DFT results

C28H24HgN2O2S2 (P-1)
functional: r2SCAN+rVV10
effective mass of electrons: 21.00 mₑ

La3TaO7 (P-1)
functional: DFT-r2SCAN
effective mass of electrons: 1.70 mₑ

CuAlBrCl3 (P1)
functional: r2SCAN+rVV10
effective mass of electrons: 0.41 mₑ

wurtz-kesterite Li2ZnSnS4
functional: DFT-r2SCAN
effective mass of electrons: 0.48 mₑ

CaBiCrO5 (P2_1/c)
functional: r2SCAN+U
effective mass of electrons: 7.30 mₑ

TlCa2BiCl8 (P2/m)
functional: r2SCAN+rVV10
effective mass of electrons: 1.10 mₑ

V2O2IBr (Pmm2)
functional: r2SCAN+U+rVV10
effective mass of electrons: 3.30 mₑ

C3H4N2OS (P2_1/c)
functional: r2SCAN+rVV10
effective mass of electrons: 2.60 mₑ

FrLi2I3 (P-4m2)
functional: r2SCAN+rVV10
effective mass of electrons: 0.33 mₑ

Li3NdEr2Se6 (C2/m)
functional: DFT-r2SCAN
effective mass of electrons: 0.45 mₑ

MnGa2TeSe3 (P1)
functional: r2SCAN+rVV10
effective mass of electrons: 1.10 mₑ

K2ThSnS4 (P2/m)
functional: r2SCAN+rVV10
effective mass of electrons: 0.97 mₑ

CuZnPdF6 (P-31c)
functional: DFT-r2SCAN
effective mass of electrons: 6.50 mₑ

Sr2Pb2DyCu3O8 (P4/mmm)
functional: DFT-r2SCAN
effective mass of electrons: 0.94 mₑ

C11H11Br2NO5 (P-1)
functional: r2SCAN+rVV10
effective mass of electrons: 9.40 mₑ

Ca6Al7O16F (I-42d)
functional: DFT-r2SCAN
effective mass of electrons: 0.57 mₑ

K3NdSm2Se6 (C2/m)
functional: r2SCAN+rVV10
effective mass of electrons: 0.53 mₑ

TeO2F2 (P4/mmm)
functional: r2SCAN+rVV10
effective mass of electrons: 0.52 mₑ

InIBr (C2)
functional: r2SCAN+rVV10
effective mass of electrons: 2.60 mₑ

BiTiSbO6 (P-31c)
functional: DFT-r2SCAN
effective mass of electrons: 0.73 mₑ

Sr3Ag2Fe2O5Se2 (I4/mmm)
functional: DFT-r2SCAN
effective mass of electrons: 23.00 mₑ

OsC6N4H8Cl4 (P-1)
functional: r2SCAN+rVV10
effective mass of electrons: 5.60 mₑ

Sr6Fe5O15 (P1)
functional: r2SCAN+U
effective mass of electrons: 12.00 mₑ

K2Sn(AsO4)2 (P-3)
functional: DFT-r2SCAN
effective mass of electrons: 0.54 mₑ